Simulation summary

1. Sc2Pd2Ag in C2/c, no. 15: r²SCAN volume-normalized absorption cross section of a small nanosphere in water (400–700 nm) 19 μm²/μm³, volume-normalized absorption cross section of a small nanosphere in water (700–1350 nm) 6.5 μm²/μm³
2. MgPd2Au2 in C2/m, no. 12: r²SCAN mean atomic volume 16.2 Å^3/atom